RbPbCl3 (R-3); PBEsol+D3 (remark: doubtful: it includes the strain energy of another functional's geometry); formation enthalpy -1.7 eV/atom
NaCrS2 (P-3m1); DFT-LDA; formation enthalpy -1.1 eV/atom
Mn2MoS2Se4 (P3m1); r2SCAN+rVV10; formation enthalpy -0.7 eV/atom
calcium ruthenium bismuth oxide (Ca2RuBiO6) (C2/m); r2SCAN meta-GGA; formation enthalpy -2.0 eV/atom
As2Te5 (C2/m); HSE06+D3(BJ) (remark: doubtful: it includes the strain energy of another functional's geometry); formation enthalpy 0.1 eV/atom
AlCu5 (P2/m); TM (remark: doubtful: it includes the strain energy of another functional's geometry); formation enthalpy -0.1 eV/atom
iron cobalt gallium silicide (Fe4Co8Ga3Si) (Pm-3m); GGA-PBEsol; formation enthalpy -0.3 eV/atom
Na2HfCl4Br2 (C2/m); DFT-LDA (remark: doubtful: it includes the strain energy of another functional's geometry); formation enthalpy -1.9 eV/atom
MgZnO2 (Pm); DFT-LDA (remark: doubtful: the cell isn't fully relaxed); formation enthalpy -2.2 eV/atom
zirconium titanium tantalum silicide (Zr3TiTa6Si8) (P1); GGA-PBEsol; formation enthalpy -0.8 eV/atom
lead cadmium telluride (Pb3Cd2Te5) (R-3m); MACE-MPA-0 (machine-learned potential); formation enthalpy -0.4 eV/atom
MgCd4SeTe4 (R3m); GGA-PBEsol; formation enthalpy -0.5 eV/atom
Hf4NiPd7Al4 intermetallic (P-43m); r2SCAN meta-GGA; formation enthalpy -0.8 eV/atom
Au5Al2 (C2/c); r2SCAN meta-GGA; formation enthalpy -0.3 eV/atom
GdAu2Pb (Fm-3m); HSE06 hybrid DFT; formation enthalpy -0.6 eV/atom
Mn5Co3Ni6 (Cm); PET-OMat-S (machine-learned potential); formation enthalpy 0.0 eV/atom
barium rhodium oxide (BaRhO3) (P6_3/mmc); GGA-PBEsol; formation enthalpy -1.8 eV/atom
Hf2MoGa2 intermetallic (P4/mbm); PET-OMAD-S (machine-learned potential); formation enthalpy -0.4 eV/atom
SrNiGa6 intermetallic (P4/mmm); r2SCAN meta-GGA; formation enthalpy -0.4 eV/atom
titanium tantalum germanide (TiTaGe) (P4/nmm); GGA-PBEsol; formation enthalpy -0.5 eV/atom
palladium lead antimonide (Pd7PbSb2) (Fmmm); r2SCAN meta-GGA; formation enthalpy -0.4 eV/atom
Y2Ga4ScAlN8 (Amm2); DFT-LDA (remark: doubtful: it includes the strain energy of another functional's geometry); formation enthalpy -1.1 eV/atom
lead tin mercury telluride (Pb2Sn2HgTe5) (P1); PET-OMAD-S (machine-learned potential); formation enthalpy -0.3 eV/atom
Al6C3N2 (R-3m); r2SCAN meta-GGA; formation enthalpy -0.7 eV/atom
ScAuSn intermetallic (P-6m2); GGA-PBEsol; formation enthalpy -0.7 eV/atom
KNaPH (P3m1); AM05; formation enthalpy -0.3 eV/atom
HgZn7S7Se (P3m1); PBEsol+D3(BJ); formation enthalpy -0.8 eV/atom
GaInAs2 (Pmc21); GGA-PBEsol; formation enthalpy -0.2 eV/atom
zinc gallium tin antimonide (ZnGaSnSb3) (Imm2); r2SCAN meta-GGA; formation enthalpy -0.1 eV/atom
Ag2TeBr6 (R-3), R-3 site ordering, fraction of unlike pairs = 33%; rev-vdW-DF2; formation enthalpy -0.4 eV/atom
perovskite YRuO3; TM; formation enthalpy -2.3 eV/atom
Ga7AlAs2Sb6 (Pm); PET-OMAD-S+D3(BJ) (machine-learned potential); formation enthalpy -0.1 eV/atom